Calculated properties

baddeleyite-type HfO$_{2}$, Ba–vacancy defect pair ($\mathrm{Ba_{Hf}}$–$\mathrm{V_{O}}$), charge +1, spin 1/2, on the O site with 3 Hf at a mean 2.08 Å, about C1 symmetry, nucleus: Hf with 7 O at 2.05 to 2.26 Å, 2.25 Å from the atom with the most spin
functional: DFT-HSE06
remark: this charge is never the stable one; the isotropic part lacks core polarization
isotropic component of the ¹⁷⁷Hf hyperfine tensor: -11.5 MHz
dipolar ¹⁷⁷Hf hyperfine coupling constant T (A∥ = a$_{iso}$ + 2T): 0.33 MHz